VO2F (#25) by r2SCAN+U → ion-clamped dielectric constant 3.97, wavenumber of the softest optical phonon 86 cm⁻¹, top of the phonon spectrum at Γ with the LO–TO correction applied 1119 cm⁻¹, greatest of the three principal refractive indices 2.48, max. principal BEC of V 9.17 e